DFT results

A Sb atom (in C4H11N2Sb; bonded to 2 N, and to O of the surface) of the adsorbed product of the step O-Sb(NMe2)2* + H → O-Sb(NMe2)(NMeCH2)* + H2 (earlier: Sb(NMe2)3 binds at O-H and loses NMe2 as HNMe2) on α-cristobalite SiO2(101) with 4.9 single silanols per nm² (coverage 0.61 per nm²) was studied in HSE06 ΔSCF on r2SCAN+rVV10 geometries (remark: not checked against measurements; the product may have lower forms; less sure, as electrons probably drifted into a level that the hole pulls down), where its core-level Sb 3d5/2 binding-energy shift (relative to Sb bonded to 3 N in gaseous Sb(NMe2)3) equals 0.97 eV.